Simulation summary

Compound & Case & Functional & Remark & Result \\
\hline
oxygen vacancy with incorporated hydrogen near the interface between amorphous SiO$_2$ and the amorphous InGaZnO$_4$ beneath it & 2.2 Å into the amorphous InGaZnO4 from interface 2 & HISS & one site in one model; the defect moves or rebonds away from this site; an unsure charge correction; a lower structure may be missing; the passivant doesn't stay bonded at the defect; includes a wider rearrangement of the stack; not checked against measurements & passivation reaction energy at the midgap Fermi level of amorphous InGaZnO$_4$, chemical potential set by H$_2$ molecules (negative if exothermic) -2.31 eV \\
•Si≡C3 center with H added close to the interface of SiO$_2$ with (1$\bar{1}$00)-oriented 4H-SiC & 0.4 Å into the 4H-SiC from interface 2 & HISS & one site in one model; a lower structure may be missing; the same calculation in HSE06 missed its lab check & passivation reaction energy referenced to H$_2$ molecules, with the Fermi level at midgap of 4H-SiC (negative = exothermic) -0.68 eV \\